According to DD-r2SCAN, S on C's site next to interstitial N in 4H-SiC in P63mc (on the hexagonal site of C, net spin 1 μB at charge 0 and 0 μB at charge -1, in a metastable form at charge -1) (remark: one charge is never the lowest (negative U)) has a total mass-weighted distortion ΔQ (0/-1) of 0.93 amu^½ Å and a ΔR$_{max}$ between charge states 0 and -1 of 0.11 Å.
According to DD-r2SCAN, the silicon-arsenic pair ($\mathrm{Si_{i}}$–$\mathrm{As_{Si}}$) in silicon (μ$_{tot}$(q = 0) = 1 μB, μ$_{tot}$(q = -1) = 0 μB) (remark: it has rearranged away from the named sites) has a total mass-weighted distortion ΔQ (0/-1) of 5.57 amu^½ Å and a ΔR$_{max}$ between charge states 0 and -1 of 0.61 Å.
At the HSE level, the vacancy-carbon pair (VO–CSi) in α-quartz silica in P3$_{2}$21, No. 154 (M$_{tot}$ = 0 μ_B at q = +2, M$_{tot}$ = 1 μ_B at q = +1, metastable state at q = +1) (remark: one charge is never the lowest (negative U); an unsure charge correction) shows a total mass-weighted distortion ΔQ (+2/+1) of 2.61 amu^½ Å and a ΔR$_{max}$ between charge states +2 and +1 of 0.38 Å.
According to HSE, Au on In's site in bixbyite In2O3 in Ia-3 (on the In site with 6 O neighbours at a mean 2.18 Å, net spin 0 μB at charge +2 and 1 μB at charge +1) (remark: one charge is never the lowest (negative U)) has a total mass-weighted distortion ΔQ (+2/+1) of 2.28 amu^½ Å and a ΔR$_{max}$ between charge states +2 and +1 of 0.27 Å.
According to r²SCAN, the vacancy-vacancy pair (VN–VAl) in aluminum nitride (M$_{tot}$ = 1 μ_B at q = +1, M$_{tot}$ = 0 μ_B at q = 0, metastable state at q = 0) has a total mass-weighted distortion ΔQ (+1/0) of 1.05 amu^½ Å and a ΔR$_{max}$ between charge states +1 and 0 of 0.09 Å.
At the HSE level, the fluorine-barium pair (FO–BaHf) in monoclinic hafnium oxide in P2$_{1}$/c, No. 14 (at the O site with 3 Hf neighbors (average distance 2.08 Å), spin moment 0 μB in the +1 charge state and 1 μB in the 0 charge state) (remark: one charge is never the lowest (negative U)) shows a total mass-weighted distortion ΔQ (+1/0) of 4.88 amu^½ Å and a ΔR$_{max}$ between charge states +1 and 0 of 0.47 Å.
At the HSE level, Mg on Si's site next to interstitial H in beta-Si3N4 in P63/m (net spin 1 μB at charge 0 and 0 μB at charge -1, in a metastable form at charge 0) shows a total mass-weighted distortion ΔQ (0/-1) of 1.05 amu^½ Å and a ΔR$_{max}$ between charge states 0 and -1 of 0.09 Å.
According to HISS, the vacancy-lanthanum pair (VO–LaAl) in sapphire (alumina) (M$_{tot}$ = 0 μ_B at q = +2, M$_{tot}$ = 1 μ_B at q = +1, metastable state at q = +1) has a total mass-weighted distortion ΔQ (+2/+1) of 1.89 amu^½ Å and a ΔR$_{max}$ between charge states +2 and +1 of 0.21 Å.
According to r²SCAN, a hafnium vacancy (VHf) in HZO in Pc, No. 7 (μ$_{tot}$(q = -1) = 1 μB, μ$_{tot}$(q = -2) = 0 μB) has a total mass-weighted distortion ΔQ (-1/-2) of 2.67 amu^½ Å and a ΔR$_{max}$ between charge states -1 and -2 of 0.25 Å.